DFT results

transition-state theory on rev-vdW-DF2//r2SCAN+rVV10 gives the reaction [O]* + MoCl5 → Cl* + [O]MoCl4 at a full inhibitor layer of butanoic acid (bound by nPrCOOH → C4H7O* + O* + ½ H2; 3.9 per nm²) on bare Mo(110) (1.54 nm² cell, gas at 10 Pa) (remark: not checked against measurements; with estimated vibrations) a log k_b (base 10, backward reaction, s⁻¹) at 400 °C of 4.6, an Arrhenius activation energy for product desorption into the gas phase at 400 °C of 1.05 eV, a lg(k_des/s⁻¹) for gaseous product desorption, T = 400 °C of 9.9 and a log10 of the reaction probability per impingement at T = 400 °C of -5.5. ωB97X-D3(BJ) gives gaseous W(CO)3(NH3) (name: amminetricarbonyltungsten) a zero-point energy of 1.740 eV. r2SCAN molecular dynamics gives one impact of a neutral 25 eV Ar atom on Si(100)-(2×1), with one F on each dimer atom (incident along the normal, on a line that passes 1.28 Å from F 1.5 Å above the top and 1.26 Å from Si at the top, slab at 0 K, depths below the host's highest atom, negative above it) (remark: one trajectory, not a mean) a potential energy gained by the system at time 33.6 fs of 3.81 eV, a potential energy gained by the system at time 41.8 fs of 9.40 eV, a potential energy gained by the system at time 80.9 fs of 12.46 eV, a potential energy gained by the system at time 140 fs of 17.91 eV, a potential energy gained by the system at time 161 fs of 16.43 eV and a potential energy gained by the system at time 203 fs of 15.03 eV. rev-vdW-DF2 gives AlCl2* on Ni(111) (remark: this method missed its lab check; some starts fell apart, so it may be short-lived) a formation energy with Al(s), HCl(g) and H2(g) as reference states of -3.69 eV. r2SCAN with semicore states predicts that a Ga atom (bonded to 4 O at 1.80 to 1.93 Å) (the lower in coupling of 2 such) in In-Ga-Zn oxide (amorphous, 1:2:1 metal atomic ratio) (defect-free, quenched sample 3) (remark: such values missed their lab check; a learned potential made the glass) has a C_Q (e²qQ/h) of ⁷¹Ga of -23.7 MHz. PBEsol on rescaled r2SCAN geometries gives a substrate-free layer, 0.59 nm thick, parallel to the (001) plane of NbAs (space group I41md) (4 atomic layers, unlike faces with the top one Nb-terminated, with 8.3 Cl atoms/nm² adsorbed in an ordered layer on the top face) (remark: not checked against measurements) a surface binding energy per adsorbed Cl atom with respect to ½ Cl2 (negative if favourable, not ZPE-corrected) of -3.35 eV. RPBE//rev-vdW-DF2 predicts that OBO* on Ru(10-15) (remark: the same calculation in rev-vdW-DF2 missed its lab check) has a formation energy (gas-phase references: H2O, BH3, H2) of -2.65 eV. DFT (LDA) gives polar orthorhombic (Pca21) HfO2 with La on 6.25% of the cation sites and compensating vacancies on 1.56% of the O sites ((111) film at +2% biaxial strain, one quasi-random Hf30La2O63 cell, single domain, axis 1 the long one and 3 along the polarization as counted from fluorite) (remark: not checked against measurements) a d33,eff of a clamped film along the film normal of -0.60 pm/V. r2SCAN with semicore states gives an O atom (bonded to 4 In at 2.10 to 2.25 Å) in amorphous In-Ga-O with In:Ga = 1:1 (defect-free, quenched sample 1) (remark: such values missed their lab check; a learned potential made the glass) a ¹⁷O quadrupole coupling C_Q (eQV_zz/h) of -1.93 MHz. a mean-field microkinetic model on r2SCAN+rVV10//rev-vdW-DF2 (worse than guessing on published processes) predicts that thermal ALD of CuAl2 on Al-terminated θ-CuAl2(001) from Cu(dmap)2, then AlH3(N(CH3)3) (doses: 10 Pa for 2 s then 100 Pa for 10 s, with 5 s purges, dmap: 1-dimethylamino-2-propoxide) (remark: this model missed its lab check; the precursor already loosens a ligand as it lands; the model has no sink for the precursor's carbon, so any that stays limits growth; some by-products' volatility is assumed; saturation is unsure, as dense layers rebuild the surface; the cycles deposit an excess of the co-reactant's metal, with solid Al2O3 favoured; the co-reactant alone keeps depositing its own metal) has a net per-cycle Al growth at 400 °C of 1e+07 atoms/nm² and a net per-cycle Cu growth at 400 °C of 0.00 atoms/nm². rev-vdW-DF2 predicts that N in place of one Si atom 3.4 Å below the Si/Ti-terminated TiSi(210) surface (axes b < c < a, N relaxes off the site) (remark: this method missed its lab check on pure metals) has a reaction energy of N-for-Si substitution by NH3 gas, with 3/2 H2(g) and solid Si as by-products of 0.85 eV and an E_segr from a like site at 5.0 Å depth to this site (negative if exothermic) of -0.36 eV. r2SCAN+rVV10 gives the reaction N(g) → N(surface) on Ir(111) slab, initially bare, with N surface coverage of 1.3 atoms per square nanometre (0.76 nm² cell) (remark: this method missed its lab check) an average reaction energy from zero to this coverage of -5.18 eV. r2SCAN ΔSCF on r2SCAN+rVV10 geometries gives a C atom (bonded to 2 H, C and Ga; C-C 1.53 Å, C-Ga 1.98 Å) of intact adsorbed GaEt3 on bare monoclinic HfO2(-111) (coverage 0.76 per nm²) (remark: its lab check passed, but had no case like this) a C 1s binding energy (referenced to the vacuum level of the adsorbate-free surface, calibrated to one measured line) of 288.34 eV. r2SCAN+rVV10 gives isolated Ag atom on a suspended pristine 1T-HfSe2 monolayer (where it lands) (remark: the spin state depends on the k-mesh) a Hirshfeld magnetic moment of Ag of 0.01 Bohr magnetons and a N↑ − N↓ of 1 Bohr magnetons. ωB97M-V/SMD//B3LYP-D4 predicts that the first transition state in the aqueous cleavage of the Si-C bond of Si(OH)3-C(SiH3)3 (a cluster model of SiC or SiCO) by OH⁻ (3 further explicit waters, etchant at 1 mol/L, associative path; at this point: Si-O forms) has a Wiberg bond order (WBO) of the silicon–carbon bond to the leaving group of 0.68, a central Si atomic charge (IAO) of 1.77 e, an IAO charge on the leaving C of -1.44 e and a Wiberg bond order (WBO) of the forming silicon–oxygen bond of 0.23. B2GP-PLYP-D3(BJ)//ωB97X-D3(BJ) gives the gas-phase dissociative electron attachment e⁻ + (SiMe2OMe)2O → CH3OSi(CH3)2OSi(CH3)2OCH2⁻ (rearranged) + H (parent molecule: 1,3-dimethoxytetramethyldisiloxane) (remark: not checked against measurements) a minimum energy thermochemically required for the reaction at 0 K of 2.62 eV. r2SCAN ΔSCF on r2SCAN+rVV10 geometries gives a surface Cu atom (bonded to 9 Cu, and to C of the adsorbate; 0.1 Å above the adsorbate-free surface's top heavy atom; one of 6 alike) beside reacted InMe3 (split into CH3In (on Cu) and 2 × CH3 (on Cu)) on clean (111) surface of copper (coverage 1.14 per nm²) (remark: its lab check passed, but had no case like this; other products may be lower) a Cu 2p3/2 binding energy (referenced to the Fermi level, calibrated to one measured line) of 932.62 eV, a Cu 2p3/2 chemical shift referenced to the substrate's own Cu 2p3/2 line of -0.18 eV, an initial-state component of the Cu 2p3/2 binding energy shift with respect to the substrate line of -0.22 eV and a final-state (screening) contribution to the Cu 2p3/2 binding energy shift from the substrate line of 0.04 eV. DFT-r2SCAN gives B at the coincidence interface of Ru(0001) with Si-terminated 3C-SiC(111) (most stable site, one solute atom per 0.76 nm², matched at 4:3 surface cells, rotated by 30°, SiC strained by 1.4% and 1.4%) (remark: an idealized interface, with no sites tried inside the SiC) a d_min(B-C) at the B solute of 1.59 Å, a d_min(B-Ru) at the B solute of 2.11 Å, a d_min(B-Si) at the B solute of 2.12 Å, a B solute charge from Bader analysis of 0.25 e and a B solute Voronoi volume of 8.6 Å3. DFT-r2SCAN predicts that the 42 Zn atoms in In-Ga-Zn oxide (amorphous, 1:3:6 metal atomic ratio) (defect-free, quenched sample 4) (remark: such values missed their lab check; a learned potential made the glass) has an average magnitude of the ⁶⁷Zn quadrupole coupling constant C_Q over all Zn atoms of 22.8 MHz, a mean absolute value of C_Q (e²qQ/h) for ⁶⁷Zn in the 33 ZnO4 polyhedra of 22.8 MHz and a mean absolute value of C_Q (e²qQ/h) for ⁶⁷Zn in the 7 ZnO5 polyhedra of 18.9 MHz. r2SCAN+rVV10 predicts that wurtzite AlN with Y on 8.33% of the cation sites (stress-free, one quasi-random Al44Y4N48 cell, uniform polarization reversal through the layered hexagonal structure) has a spontaneous polarisation along c, taken as half the switched charge of 126.9 μC/cm², a mean anion displacement relative to the cations of 1.159 Å and an effective charge per anion over the polarization reversal path of -2.98 e. rev-vdW-DF2 predicts that the reaction step from RhCl(PF3)2* and Al(CH3)2* to Al(CH3)2Cl* and Rh(PF3)2* on the Rh(111) facet (remark: this method puts whole depositions too far uphill) has a reaction energy E_rxn, non-interacting separate adsorbates of 0.22 eV. DFT-HSE06 predicts that a V_O center in cubic Y2O3 (space group Ia-3) (charge +1, spin 1/2, about C1 symmetry, nucleus: Y with 5 O at 2.16 to 2.29 Å, 3.71 Å from the atom with the most spin) (remark: hardly checked against measurements for such a metal; the orbital term is left out, and may be large; the isotropic part lacks core polarization) has a ⁸⁹Y isotropic hyperfine coupling constant of -23.3 MHz and a ⁸⁹Y dipolar hyperfine coupling constant T (A∥ = A_iso + 2T) of -4.16 MHz. optB88-vdW//rev-vdW-DF2 gives the reaction 5 Ta((CH3)3CN)(N(CH3)2)3(g) + 29/2 Si2Cl6(g) → Ta5Si3(s) + 5 CH3C(CH2)CH3(g) + 10 CH3NCH2(g) + 26 SiCl2(g) + 10 HCN(g) + 35 HCl(g) (remark: this method missed its lab check, putting depositions too far uphill) a reaction energy (electronic) of 100.93 eV, a ΔG_rxn (200 °C, each gas at 1 bar) of 44.32 eV, a ΔG_rxn (300 °C, each gas at 1 bar) of 34.02 eV and a ΔG_rxn (400 °C, each gas at 1 bar) of 23.76 eV. optB88-vdW//r2SCAN+rVV10 predicts that the reaction OH* + aniline → NHPh* + H2O on wurtzite CoO(0001) with 5.7 bridging OH per nm² (a model of native cobalt oxide) (1.40 nm² cell) (remark: r2SCAN+rVV10 missed its lab check on barriers; includes a rearrangement of the surface; this method nearly closes the oxide's gap) has an activation energy E_a referenced to the adsorbed state of 0.74 eV.